Q: What does HSE06+BSE give for Mg1 O4 Sc2 (space group Fd3̄m)?
A: The binding energy of the lowest direct exciton is 0.651 eV and the refractive index at 589 nm with excitons is 2.023.

Task: estimate the PET-MAD-S 1.6 (machine-learned potential) result for Sc2HfCu2 (space group P-3m1).
Answer: elastic constant C44 34.49 GPa, Poisson's ratio (Hill average) 0.355, longitudinal speed of sound in a polycrystal 4.195 km/s, transverse speed of sound in a polycrystal 1.989 km/s and elastic Debye temperature 248.5 K

Q: What does HSE06 hybrid DFT give for Ge3 Pt1 Sr1 (space group Fmm2)?
A: The density of states within about 0.4 eV of the Fermi level is 0.275 states/eV per atom.

Task: estimate the GGA-PBEsol result for Al1 Ga4 In1 N6 (space group P3m1).
Answer: theoretical band gap 1.02 eV

Task: estimate the r2SCAN meta-GGA result for C2 Cs2 Mg1 O6 (space group R3̄m) (remark: doubtful: it relaxed to a cell whose proportions differ from the given one's by over 8%).
Answer: mean electron mass 0.89 m_e

Task: estimate the r2SCAN+D3(BJ)-ATM result for N1 Si1 Ti1 W1 (space group Pmm2).
Answer: energy of formation -0.51 eV/atom

Task: estimate the DFT-LDA result for scheelite SrWO₄ (uniaxial strain ε = +0.8% along [110]).
Answer: theoretical band gap 4.40 eV

Q: What does r2SCAN+rVV10 give for Cd1 Mg1 O3 Zn1 (space group P3̄m1)?
A: The theoretical band gap is 1.71 eV.